Calculated properties

According to r²SCAN, the (010) surface of PbCdSn2Te4 (C2/m) (8.8 Å film) has an ionization potential of 4.75 eV.
At the r²SCAN+D3(BJ) level, a (100)-oriented tetragonal AsAuO$_4$ surface (No. 82) (12.1 Å slab) shows an ionization potential of 8.24 eV.
At the PBEsol+D3 level, a (10$\bar{1}$0)-oriented trigonal Se$_5$TeZn$_6$ surface (No. 157) (6.0 Å slab) shows an ionization potential of 5.82 eV.
At the r²SCAN level, a (11$\bar{2}$0)-oriented rhombohedral AlAs$_3$Ga$_3$Sb surface (No. 160) (8.2 Å slab) shows an ionization potential of 5.15 eV.
At the r²SCAN level, a (11$\bar{2}$0)-oriented rhombohedral BaF$_6$Os surface (No. 148) (3.7 Å slab) shows an ionization potential of 5.32 eV.
According to r²SCAN, a (010)-oriented monoclinic HgSe$_2$Zn surface (No. 8) (4.1 Å slab) has an ionization potential of 5.77 eV.
At the HSE12 level, bromine incorporated on the iodine sublattice (Br$_{I}$) in a sheet of AcIPt (x_Br = 12.5%) shows an ionization potential of 4.99 eV.
At the r²SCAN level, a neutral Te vacancy in a sheet of Mo2Se3Te (36-atom cell) (remark: doubtful) shows an ionization potential of 5.64 eV.
At the DFT-LDA level, the (010) surface of Li3NbO4 (Pmn21) (11.2 Å film) shows an ionization potential of 6.66 eV.
According to HSE12, a (010)-oriented monoclinic CdMgSSe surface (No. 6) (10.4 Å slab) has an ionization potential of 6.86 eV.
At the r²SCAN level, a (110)-oriented tetragonal MnSn$_4$Te$_5$ surface (No. 79) (20.7 Å slab) (remark: not the ground state) shows an ionization potential of 4.31 eV.
At the r²SCAN level, a (001)-oriented tetragonal CdK$_2$S$_4$Sn surface (No. 121) (6.7 Å slab) shows an ionization potential of 6.40 eV.
At the HISS level, a (100)-oriented orthorhombic Mn$_2$O$_8$WZr surface (No. 65) (9.7 Å slab) (remark: not the ground state) shows an ionization potential of 6.81 eV.
According to GGA-PBEsol, a (110)-oriented chalcopyrite GaInSb$_2$ surface (13.4 Å slab) has an ionization potential of 4.51 eV.
According to DFT-LDA, the (11-20) surface of NiAs-type MgTe (P63/mmc) (6.3 Å film) has an ionization potential of 5.61 eV.
At the r²SCAN level, the (010) surface of SnTaNbO6 (Cm) (3.8 Å film) shows an ionization potential of 6.69 eV.